With r²SCAN on HSE06 geometries, we obtain for iron in an interstitial position in diamond cubic Si (charge +1, spin 3/2, about C3v symmetry, nucleus: Si with 4 Si at 2.33 to 2.39 Å and 1 Fe at 2.47 Å, 2.47 Å from the atom with the most spin) (remark: the isotropic part lacks core polarization) an isotropic hyperfine interaction with the ²⁹Si nucleus of 1.82 MHz and an anisotropic ²⁹Si hyperfine constant b (A∥ = a + 2b) of 1.22 MHz.

Calculations on manganese incorporated on the silicon sublattice in beta-Si3N4 (P6_3/m) (charge -2, spin 5/2, about Cs symmetry, nucleus: Si with 4 N at 1.65 to 1.76 Å, 3.04 Å from the atom with the most spin, mean of 2 alike) with r²SCAN on HSE06 geometries (remark: the isotropic part lacks core polarization) yield an isotropic hyperfine interaction with the ²⁹Si nucleus of -5.34 MHz and an anisotropic ²⁹Si hyperfine constant b (A∥ = a + 2b) of -0.52 MHz.

With HSE06, we obtain for gallium incorporated on the silicon sublattice in α-quartz SiO2 (charge 0, spin 1/2, about C1 symmetry, nucleus: Si with 4 O at 1.59 to 1.69 Å, 1.69 Å from the atom with the most spin) (remark: HSE06, which gave the structure, may spread the hole too far; the isotropic part lacks core polarization) an isotropic hyperfine interaction with the ²⁹Si nucleus of 33.3 MHz and an anisotropic ²⁹Si hyperfine constant b (A∥ = a + 2b) of -0.87 MHz.

With PBEsol on HSE06 geometries, we obtain for a complex of phosphorus incorporated on the carbon sublattice and a missing carbon atom in 4H-SiC (4H polytype, charge +2, spin 1/2, on the quasi-cubic site of C and the quasi-cubic site of C, about C1 symmetry, nucleus: Si with 2 C at 1.87 Å, 1 P at 2.21 Å and 1 Si at 2.63 Å, 3.23 Å from the atom with the most spin) (remark: the isotropic part lacks core polarization) an isotropic hyperfine interaction with the ²⁹Si nucleus of -161 MHz and an anisotropic ²⁹Si hyperfine constant b (A∥ = a + 2b) of -13.2 MHz.